Calculations on ordered ZnS0.5Se0.5 (No. 59) with DFT-r2SCAN yield a theoretical density of 5.736 g/cm3, an avg. NN distance rNN of 2.542 Å, a lattice parameter a of 3.653 Å, a b of 5.210 Å, a cell parameter along the c axis of 7.357 Å and an average nearest-neighbor distance at the 6-coordinate Zn site of 2.597 Å.

With DFT-HSE06, we obtain for CaMoS4 (I41/a) a theoretical density of 3.002 g/cm3, an avg. NN distance rNN of 2.306 Å, a lattice parameter a of 6.167 Å, a cell parameter along the c axis of 15.37 Å and a mean distance between the S site and its first-shell neighbors of 2.179 Å.

Calculations on PuSi2 (No. 65) with DFT-PBEsol yield a theoretical density of 9.385 g/cm3, an avg. NN distance rNN of 2.523 Å, a lattice parameter a of 4.061 Å, a b of 6.887 Å, a cell parameter along the c axis of 3.800 Å and an average nearest-neighbor distance at the 11-coordinate Si site of 2.959 Å. Measurements on PuSi2 (α, tetragonal, C_c (ThSi2 type), I41/amd) find a density of 9.08 g/cm³ (calculated from lattice constants, X-ray).

With rVV10, we obtain for C4H10Se (No. 1) a theoretical density of 1.639 g/cm3, an avg. NN distance rNN of 1.152 Å, a lattice parameter a of 4.973 Å, a b of 5.260 Å, a cell parameter along the c axis of 10.69 Å and a mean distance between the Se site and its first-shell neighbors of 1.491 Å.

With DFT-r2SCAN, we obtain for N2SrZr (No. 122) a theoretical density of 4.803 g/cm3, an avg. NN distance rNN of 2.208 Å, a lattice parameter a of 5.828 Å, a cell parameter along the c axis of 8.424 Å and an average nearest-neighbor distance at the 4-coordinate Sr site of 2.591 Å.

With DFT-PBEsol, we obtain for AuCuInPd (No. 47) a theoretical density of 12.71 g/cm3, an avg. NN distance rNN of 2.757 Å, a lattice parameter a of 3.826 Å, a b of 3.971 Å, a cell parameter along the c axis of 4.142 Å and an average nearest-neighbor distance at the 12-coordinate Cu site of 2.815 Å.

With DFT-PBEsol, we obtain for Ag2PtTi (No. 123) a theoretical density of 11.85 g/cm3, an avg. NN distance rNN of 2.678 Å, a lattice parameter a of 3.787 Å, a cell parameter along the c axis of 4.482 Å and an average nearest-neighbor distance at the 12-coordinate Ag site of 2.849 Å.

With DFT-PBEsol, we obtain for Hg2MgO3 (Cmc21) a theoretical density of 8.497 g/cm3, an avg. NN distance rNN of 2.058 Å, a lattice parameter a of 10.63 Å, a b of 6.219 Å, a cell parameter along the c axis of 5.597 Å and an average nearest-neighbor distance at the 4-coordinate Mg site of 1.970 Å.

Calculations on C4FeO4 (No. 72) with r2SCAN+rVV10 yield a theoretical density of 2.284 g/cm3, an avg. NN distance rNN of 1.223 Å, a lattice parameter a of 6.616 Å, a b of 13.61 Å, a cell parameter along the c axis of 5.425 Å and an average nearest-neighbor distance at the 4-coordinate Fe site of 1.794 Å.

Calculations on SnTi3 (No. 221) (biaxially strained by +1.6% in the (001) plane) with DFT-r2SCAN yield a theoretical density of 6.036 g/cm3, an avg. NN distance rNN of 2.925 Å, a minimum distance from Ti to its nearest neighbors of 2.925 Å, a d_max from Ti to its first coordination shell of 2.985 Å and a strain perpendicular to the (001) plane of -2.491 %. As measured, unstrained SnTi3 (P63/mmc) has a density of 6 g/cm³.

With DFT-r2SCAN, we obtain for Hg5PbS4Se2 (No. 156) a theoretical density of 7.226 g/cm3, an avg. NN distance rNN of 2.617 Å, a lattice parameter a of 4.261 Å, a cell parameter along the c axis of 21.86 Å and an average nearest-neighbor distance at the 4-coordinate Hg site of 2.602 Å.

Calculations on F6MgSn (No. 163) with DFT-r2SCAN yield a theoretical density of 4.221 g/cm3, an avg. NN distance rNN of 1.979 Å, a lattice parameter a of 4.990 Å, a cell parameter along the c axis of 9.376 Å and an average nearest-neighbor distance at the 6-coordinate Sn site of 1.980 Å.